Computed values

Q: What does r2SCAN+rVV10 give for Pm-3m ZrIr3(100) on I-42m Cu2ZnSiTe4(001) (remark: this method failed a lab check: work of separation)?
A: The work of interfacial separation is 2.36 J/m2.

Q: What does r2SCAN+rVV10 give for P4132 Nb3Al2C(100) on Fm-3m Xe(100) (remark: this method failed a lab check: work of separation)?
A: The work of interfacial separation is 0.251 J/m2.

Task: estimate the r2SCAN+rVV10 result for trigonal Ta2C(01-11) on hexagonal La(0001).
Answer: work of interfacial separation 2.57 J/m2, shortest nearest-neighbour distance across the interface 2.68 Å and V_CPD 1.22 eV

Q: What does r2SCAN+rVV10 give for hexagonal Mg(10-10) on rhombohedral ScAlCO(01-12) (remark: this method failed a lab check: work of separation)?
A: The work of interfacial separation is 1.19 J/m2.

Q: What does r2SCAN+rVV10 give for hexagonal NdGa2(10-11) on tetragonal Cu2CdSiTe4(110), fit 2 (remark: this method failed a lab check: work of separation)?
A: The work of interfacial separation is 1.22 J/m2.

Q: What does r2SCAN+rVV10 give for hexagonal Sc5Si3(10-10) on orthorhombic CoGe2(201)?
A: The work of interfacial separation is 2.88 J/m2, the shortest nearest-neighbour distance across the interface is 2.42 Å and the V_CPD is -1.74 eV.

Task: estimate the r2SCAN+rVV10 result for monoclinic La2Si2O7(001) on trigonal CaZn2P2(0001).
Answer: work of interfacial separation 0.794 J/m2, shortest nearest-neighbour distance across the interface 1.98 Å and interface dipole potential step ΔV -1.08 eV

Q: What does r2SCAN+rVV10 give for full-Heusler Co2FeSi(111) on Co2Si-type Ni2Ge(100)?
A: The work of interfacial separation is 4.45 J/m2, the shortest nearest-neighbour distance across the interface is 2.42 Å and the V_CPD is -0.482 eV.

Q: What does r2SCAN+rVV10 give for 3C-Ag(100) on tetragonal BaO2(001) (remark: this method failed a lab check: work of separation)?
A: The work of interfacial separation is 0.795 J/m2.

Q: What does r2SCAN+rVV10 give for P42/mnm TaO2(110) on P-3m1 Pd3P2S8(0001) (remark: this method failed a lab check: work of separation)?
A: The work of interfacial separation is 1.22 J/m2.

Q: What does r2SCAN+rVV10 give for orthorhombic Nd2S3(101) on rhombohedral KSmS2(10-14)?
A: The work of interfacial separation is 0.929 J/m2, the shortest nearest-neighbour distance across the interface is 2.69 Å and the interface dipole potential step ΔV is -0.106 eV.

Task: estimate the r2SCAN+rVV10 result for hexagonal YSi2(10-10) on cubic NbC(100).
Answer: work of interfacial separation 1.54 J/m2, shortest nearest-neighbour distance across the interface 1.84 Å and V_CPD 0.895 eV

Q: What does r2SCAN+rVV10 give for tetragonal BaHfN2(001) on cubic CdS(100)?
A: The work of interfacial separation is 1.14 J/m2, the shortest nearest-neighbour distance across the interface is 2.19 Å and the interface dipole potential step ΔV is -2.14 eV.

Q: What does r2SCAN+rVV10 give for cubic PbSe(111) on mullite-type Bi2Al4O9(010)?
A: The work of interfacial separation is 0.585 J/m2, the shortest nearest-neighbour distance across the interface is 2.48 Å and the interface dipole potential step ΔV is 0.498 eV.

Task: estimate the r2SCAN+rVV10 result for monoclinic Ga4GeO8(001) on orthorhombic Ba3P4(110), fit 2.
Answer: work of interfacial separation 1.02 J/m2 and shortest nearest-neighbour distance across the interface 2.49 Å

Task: estimate the r2SCAN+rVV10 result for anti-ThCr2Si2-type Gd2BiO2(001) on cubic TiC(100), fit 2.
Answer: work of interfacial separation 2.24 J/m2, shortest nearest-neighbour distance across the interface 2.58 Å and V_CPD -0.724 eV

Task: estimate the r2SCAN+rVV10 result for tetragonal CaO2(001) on tetragonal K2PtCl4(001).
Answer: work of interfacial separation 0.231 J/m2, shortest nearest-neighbour distance across the interface 2.59 Å and interface dipole potential step ΔV 1.41 eV

Q: What does r2SCAN+rVV10 give for α-Li2O(111) on rhombohedral Ca2Pt3O8(0001)?
A: The work of interfacial separation is 1.12 J/m2 and the shortest nearest-neighbour distance across the interface is 2.00 Å.

Q: What does r2SCAN+rVV10 give for rhombohedral ZnPdF6(01-12) on cubic ZnS(110)?
A: The work of interfacial separation is 0.648 J/m2, the shortest nearest-neighbour distance across the interface is 2.01 Å and the interface dipole potential step ΔV is 1.40 eV.

Task: estimate the r2SCAN+rVV10 result for Pm-3m TmIn3(100) on P21/c HfO2(11-1) (remark: this method failed a lab check: work of separation).
Answer: work of interfacial separation 1.38 J/m2

Q: What does r2SCAN+rVV10 give for Fm-3m Ag(110) on Pnma SnS(100) (remark: this method failed a lab check: work of separation)?
A: The work of interfacial separation is 0.892 J/m2.

Task: estimate the r2SCAN+rVV10 result for C2/c Cu6Sn5(100) on Pm-3m SrZrO3(110) (remark: this method failed a lab check: work of separation).
Answer: work of interfacial separation 0.901 J/m2

Q: What does r2SCAN+rVV10 give for cubic LaPt2(111) on rhombohedral Al2O3(0001) (remark: this method failed a lab check: work of separation)?
A: The work of interfacial separation is 2.43 J/m2.

Task: estimate the r2SCAN+rVV10 result for orthorhombic ZnSb(010) on tetragonal Ba2ZnN2(001).
Answer: work of interfacial separation 0.704 J/m2, shortest nearest-neighbour distance across the interface 1.83 Å and interface dipole potential step ΔV 2.13 eV